Computed values

DD-PBE0 on HSE06 geometries gives the zinc–germanium complex (ZnAl–GeAl) in α-Al₂O₃ (charge -1, spin 1/2, about C3 symmetry, nucleus: O with 3 Al at 1.82 to 1.93 Å and 1 Ge at 2.07 Å, 2.07 Å from the atom with the most spin, mean of 3 alike) (remark: this charge is never the stable one) an isotropic part of the ¹⁷O hyperfine tensor of -136 MHz, an A_dip(¹⁷O) (A∥ = A_iso + 2A_dip) of -19.2 MHz, an electric quadrupole interaction constant eQV_zz/h of O-17 of 2.42 MHz and an atomic spin population (Voronoi partitioning) of 0.118 electrons.
transition-state theory with Eckart tunneling on PW6B95-D3(BJ)//ωB97X-D3(BJ) gives the gas-phase reaction Hf(CH3)2Cp2 + Si(OH)3(Si(OH)3) → Hf(Si(OH)3)(CH3)2Cp + Si(OH)3(cyclo[CHCHCHCHCH]) (second reactant: a molecular model of an oxygen vacancy, which is an Si-Si bond; surface modeled: silica) (remark: not checked against measurements; another of the model's groups binds in the highest saddle, which may lie too low; part of the path wasn't followed, so the barrier may be higher; a far lower saddle may exist) a log₁₀ of the second-order rate constant (cm³ molecule⁻¹ s⁻¹) in the infinite-pressure limit at 100 °C of -35.6, a log₁₀ of the second-order rate constant (cm³ molecule⁻¹ s⁻¹) in the infinite-pressure limit at 200 °C of -31.8, a log₁₀ of the second-order rate constant (cm³ molecule⁻¹ s⁻¹) in the infinite-pressure limit at 300 °C of -29.3 and a log₁₀ of the second-order rate constant (cm³ molecule⁻¹ s⁻¹) in the infinite-pressure limit at 400 °C of -27.6.
r2SCAN on r2SCAN+rVV10 geometries predicts that a free-standing β-Ga₂O₃ (100) slab (C2/m phase) with 6 cation layers (indexed on a 12.2 × 3.0 × 5.8 Å cell, 2×1 cell, bare, doped with 2 N for O and 1 O vacancy per 35 Å² cell, dopants in the outermost cation layer) (remark: not checked against measurements) has a dissolution energy of N from NH₃ with formation of H₂O of 2.304 eV per N and a vacuum-level step change ΔΔE_vac (doped minus undoped, dopant side minus opposite side) of 0.77 eV.
transition-state theory on rev-vdW-DF2 with r2SCAN+rVV10's prefactor gives one Pd atom adsorbed on O-covered TiN(111) (1 ML O at the positions of the next N plane) (remark: the same calculation in r2SCAN+rVV10 missed its lab check on barriers; an idealized termination) a jump rate per path along the easiest diffusion direction at 25 °C of 4.3e+09 s⁻¹, a jump rate per path along the easiest diffusion direction at 100 °C of 1.2e+10 s⁻¹ and a jump rate per path along the easiest diffusion direction at 250 °C of 4.2e+10 s⁻¹.